First-principles data

compound	symmetry	system	functional	remark	result
MgCdSSe	P3m1	at p = 6 GPa	TASK	-	hole effective mass (harmonic mean over directions) 0.734 m_e
NaHgBiF6	P3	-	vdW-DF3-opt1	-	hole effective mass (harmonic mean over directions) 2.005 m_e
KBaBi	F-43m	-	WC	doubtful	hole effective mass (harmonic mean over directions) 1.018 m_e
In3AsS3	Cm	-	MS-PBEl	-	hole effective mass (harmonic mean over directions) 0.641 m_e
Sr2CuAgF8	Fmmm	-	GGA-PBEsol	doubtful	hole effective mass (harmonic mean over directions) 2.337 m_e
GaAl2BN4	P3m1	-	r2SCAN-L	-	hole effective mass (harmonic mean over directions) 0.766 m_e
PbCdBr2I2	C2/m	-	N12	doubtful	hole effective mass (harmonic mean over directions) 0.943 m_e
KGaTe2	I4/mcm	-	MS-PBEl	-	hole effective mass (harmonic mean over directions) 0.623 m_e
Ba3Sr3B2P2O6	P-6m2	-	DFT-LDA	-	hole effective mass (harmonic mean over directions) 0.774 m_e; mixing energy relative to Sr3BPO3 and Ba3BPO3 in the P63/mmc structure 16.36 meV atom⁻¹
Ir2Bi2SeS	P21	-	r2SCAN+D3(BJ)	doubtful	hole effective mass (harmonic mean over directions) 0.360 m_e
CuAgAl2Se4	I-4	-	TASK	-	hole effective mass (harmonic mean over directions) 0.837 m_e
YSc2InN4	Pmm2	-	r²SCAN	-	hole effective mass (harmonic mean over directions) 0.409 m_e
InAl3Sb2As2	Amm2	-	GGA-PBEsol	doubtful: the gap is so narrow that the bands may be inverted	hole effective mass (harmonic mean over directions) 0.107 m_e
Tl2ZnF4	I4/mmm	-	DFT-LDA	-	hole effective mass (harmonic mean over directions) 1.554 m_e
Sr2BN2Cl	R-3m	-	GGA-PBEsol	doubtful	hole effective mass (harmonic mean over directions) 3.304 m_e
TaRuBi	F-43m	-	DFT-LDA	-	hole effective mass (harmonic mean over directions) 0.652 m_e
CsPdI3	C2/m	-	GGA-PBEsol	-	hole effective mass (harmonic mean over directions) 1.441 m_e; VRH shear modulus G 4.02 GPa; isotropic Young's modulus in the Voigt–Reuss–Hill (VRH) scheme 10.44 GPa; Voigt-Reuss-Hill Poisson ratio ν_VRH 0.300; aggregate compressional wave velocity VP 1.699 km s⁻¹
Sr4GeSn	R-3m	-	r²SCAN	-	hole effective mass (harmonic mean over directions) 0.624 m_e; VRH shear modulus G 18.04 GPa; isotropic Young's modulus in the Voigt–Reuss–Hill (VRH) scheme 44.64 GPa; C11 50.56 GPa; C12 15.66 GPa
Ca4ZnHg3As4	P1	-	r²SCAN	-	hole effective mass (harmonic mean over directions) 0.426 m_e; highest Gamma-point phonon wavenumber of the calculated cell 213.9 cm^-1; mixing energy relative to CaZnAs and CaHgAs in the C2/m structure -10.26 meV atom⁻¹
Sr2ThLi2Te5	C2/m	-	r2SCAN+SOC	-	hole effective mass (harmonic mean over directions) 0.478 m_e
Cs2AuAs	Cmcm	-	DFT-LDA	-	hole effective mass (harmonic mean over directions) 0.810 m_e
Mg2SiGeSb4	I-4	-	GGA-PBEsol	-	hole effective mass (harmonic mean over directions) 0.123 m_e; VRH shear modulus G 18.42 GPa; isotropic Young's modulus in the Voigt–Reuss–Hill (VRH) scheme 48.63 GPa; highest Gamma-point phonon wavenumber of the calculated cell 329.4 cm^-1; mixing energy relative to MgGeSb2 and MgSiSb2 in the I-42d structure -0.438 meV atom⁻¹; Voigt-Reuss-Hill Poisson ratio ν_VRH 0.320
Sc2In2Ga3N7	R3m	-	HSE	doubtful	hole effective mass (harmonic mean over directions) 0.642 m_e
ZrGeS3Se	Cmc21	-	vdW-DF3-opt1	-	hole effective mass (harmonic mean over directions) 0.490 m_e
SrHfSi2O7	Cmcm	-	r2SCAN+D3(BJ)	doubtful	hole effective mass (harmonic mean over directions) 3.986 m_e
SrMg2Ti2O7	Imm2	-	mTASK	-	hole effective mass (harmonic mean over directions) 1.569 m_e
Sr2SnF8	C2/m	-	GGA-PBEsol	doubtful	hole effective mass (harmonic mean over directions) 2.437 m_e
Ba2Mg2SeS3	Pmm2	-	r²SCAN	-	hole effective mass (harmonic mean over directions) 0.657 m_e; highest Gamma-point phonon wavenumber of the calculated cell 334.1 cm^-1; mixing energy relative to BaMgS2 and BaMgSe2 in the Pmmn structure -11.19 meV atom⁻¹
K4Au4Se2TeS	Imm2	-	r²SCAN	-	hole effective mass (harmonic mean over directions) 0.778 m_e
Cs2PtS2	Immm	-	mBJ	-	hole effective mass (harmonic mean over directions) 1.282 m_e
CsZnTlCl4	I4mm	-	GGA-PBEsol	-	hole effective mass (harmonic mean over directions) 1.810 m_e; C11 33.74 GPa; C12 7.57 GPa; C13 7.69 GPa; C33 24.75 GPa
CaTaVO6	Cm	-	vdW-DF2	doubtful	hole effective mass (harmonic mean over directions) 2.813 m_e